Calculated properties

| compound | space group | theory | calculated E_gap [eV] |
|---|---|---|---|
| CaGa2I6 | R3 | HSE | 3.3 |